DFT results

PBE0-1/3+SOC predicts that KIO₃ (space group No. 31) has a theoretical smallest direct gap of 5.123 eV. Experimentally, KIO3 (P1) has an optical gap of 4.02 eV (single crystal, 298 K, optical absorption edge). vdW-DF2 predicts that Al₄C₂SSe (space group No. 82) has a theoretical smallest direct gap of 1.891 eV. revTPSS predicts that chalcopyrite SnZnP₂ has a theoretical smallest direct gap of 0.973 eV. When SnZnP2 (I-42d) is measured, the band gap is 1.66 eV (298 K, direct). hybrid DFT (HSE06) gives SrBr₃ (space group No. 2) a theoretical smallest direct gap of 2.701 eV. r2SCAN+D3(BJ) predicts that NiAs-type MgSe (ε_biax = +0.75% in the (0001) plane) has a theoretical smallest direct gap of 3.348 eV. Measurements on unstrained MgSe (zincblende, F-43m) find a band gap of 4.0 eV. hybrid DFT (HSE06) predicts that Zn₃CdS₃Te (space group No. 8) (uniaxially strained by +3% along [100]) has a theoretical smallest direct gap of 1.084 eV, a strain energy Es of 4.462 meV/atom and a tension-positive uniaxial stress of 2.053 GPa. rVV10 predicts that Ca2GeI6 (space group R-3m) (on the lattice of Sr2GeI6) has a theoretical smallest direct gap of 1.880 eV. BEEF-vdW predicts that MgCs₂Cl₄ (space group No. 139) has a theoretical smallest direct gap of 4.930 eV. SCAN predicts that Al5PBi2Sb2 (space group R3m) (remark: doubtful: the gap is so narrow that the bands may be crossed or inverted) has a theoretical smallest direct gap of 0.086 eV. hybrid DFT (HSE06) gives ZnCu₂GeTe₄ (space group No. 121) a theoretical smallest direct gap of 0.579 eV. hybrid DFT (HSE06) gives La₄N₂S₃ (space group No. 15) a theoretical smallest direct gap of 2.674 eV. hybrid DFT (HSE06) predicts that Ba₃Na₃P₂Sb (space group No. 189) has a theoretical smallest direct gap of 1.585 eV and a directionally averaged hole effective mass (harmonic mean) of 0.372 m0. B3PW91 gives InSc₅N₆ (space group No. 164) a theoretical smallest direct gap of 2.706 eV. HISS gives Sc₂Hg₂Ag₂TeS₅ (space group No. 1) a theoretical smallest direct gap of 1.960 eV. PBE0 gives CaSrNBr (space group No. 164) a theoretical smallest direct gap of 3.888 eV. M06-HF gives Li3As (space group Pm-3n) (on the lattice of Li3P) a theoretical smallest direct gap of 5.684 eV. DD-RSH-CAM gives Al₂MgTe₄ (space group No. 82) a theoretical smallest direct gap of 3.260 eV. hybrid DFT (HSE06) gives GeBiF5 (space group C2/c) a theoretical smallest direct gap of 4.175 eV. DFT (LDA) gives TaCaNO₂ (space group No. 99) a theoretical smallest direct gap of 1.197 eV. Experimentally, TaCaNO2 (perovskite, Pnma) has a band gap of 2.4 eV. hybrid DFT (HSE06) predicts that ScLuCS (space group No. 160) (remark: doubtful) has a theoretical smallest direct gap of 0.999 eV. HSEsol gives cristobalite-type PNO (space group No. 24) (biaxially strained by -3% in the (010) plane, cell otherwise fixed) a theoretical smallest direct gap of 7.103 eV. PBEsol0 predicts that BiCdBaF (space group No. 129) (lattice fixed to that of BaMgBiF) has a theoretical smallest direct gap of 1.510 eV. DFT (LDA) predicts that Cd2Al2S2Se3 (space group P-3m1) has a theoretical smallest direct gap of 0.613 eV. hybrid DFT (HSE06) gives chalcopyrite ZnSiN₂ a theoretical smallest direct gap of 4.827 eV. hybrid DFT (HSE06) predicts that HfNa₂BrI₅ (space group No. 107) has a theoretical smallest direct gap of 2.931 eV. DFT (r2SCAN) gives SrGeF₆ (space group No. 225) (remark: doubtful: two programs disagree under PBEsol) a theoretical smallest direct gap of 7.198 eV. DFT (LDA) predicts that B₂NP (space group No. 156) (biaxially strained by +3% in the (10-10) plane, cell otherwise fixed) (remark: doubtful: the gap is so narrow that the bands may be crossed or inverted) has a theoretical smallest direct gap of 0.635 eV. r2SCAN0 predicts that TiLa₂MgO₆ (space group No. 12) has a theoretical smallest direct gap of 6.152 eV. mBJ predicts that ScGa2AlN4 (space group P-42m) (-0.8% biaxial strain in the (100) plane) has a theoretical smallest direct gap of 4.074 eV. hybrid DFT (HSE06) predicts that LiTiNO (space group P-6m2) has a theoretical smallest direct gap of 1.705 eV. vdW-DF3-opt2 gives ScCsS₂ (space group No. 194) a theoretical smallest direct gap of 2.447 eV. vdW-DF3-opt2 predicts that SrH₂S₂ (space group No. 164) has a theoretical smallest direct gap of 3.506 eV.